Calculated properties

When double perovskite Ba₂ScNbO₆ is calculated with r2SCAN meta-GGA, the G is 101 GPa and the modulus of elasticity in tension is 250 GPa. When YFeW₂O₈ [P1̄] is calculated with r2SCAN+U, the G is 67 GPa and the modulus of elasticity in tension is 176 GPa.